MACE-MPA-0+D3(BJ) (machine-learned potential) run on In5GaSe3S3 (Cm), two-dimensional structure, 1 layer thick finished: cleavage energy = 0.29 J/m²
hybrid DFT (HSE06) run on Nb8As3P5 (Pmm2), Ta substituting for Nb (site 8 of 8), 6.25% Ta finished: density of states within about 0.4 eV of the Fermi level = 0.151 states/eV per atom
MACE-MPA-0 (machine-learned potential) run on LiNbO3-type ZnSnO3, Sc replacing Sn, 1 out of 8 finished: substitution energy = -3.92 eV
hybrid DFT (HSE06) run on W7Ag (Cmmm), (100) surface, 4.7 Å film (remark: doubtful: it includes the strain energy of another functional's geometry) finished: surface energy = 3.51 J/m²
DFT (r2SCAN) run on Ga5As3Te3 (Pmm2), neutral Ga vacancy defect (next to 3 As and 1 Te), 66-atom supercell finished: density of states within about 0.4 eV of the Fermi level = 0.100 states/eV per atom
HISS run on TiIn7As5Sb3 (Cm), intermediate pair (remark: doubtful: it includes the strain energy of another functional's geometry) finished: interaction energy of the pair (negative for attraction) = 0.149 eV
BEEF-vdW run on IrCoNi2Al4 (I4mm), (100) surface plane, 10.0 Å thin film finished: work function = 5.05 eV
PET-OMat-S (machine-learned potential) run on In12Ga3Si2N13 (P1), close pair finished: interaction energy of the pair (negative for attraction) = -2.301 eV
DFT-PBEsol run on CdP2 (Pna21), Mn replacing P (site 2 of 2), 1 out of 16 (remark: doubtful: the moment doesn't fit the electron count, so bands are partly filled on this k-mesh) finished: net spin moment of the cell = 3.333 μB, largest spin moment on one atom = 2.961 μB
DFT (r2SCAN) run on MgNi4O8 (R-3m) (remark: not the ground state) finished: calculated widest gap near the Fermi level = 0.276 eV, calculated gap between filled and empty levels = 0.276 eV
DFT (r2SCAN) run on Yb4As3 (I-43d), neutral As vacancy, 28-atom cell, As-rich finished: formation energy = 1.02 eV
DFT-PBEsol run on KTaO3 (C2/c), (001) surface, 10.5 Å film finished: electron affinity = 2.46 eV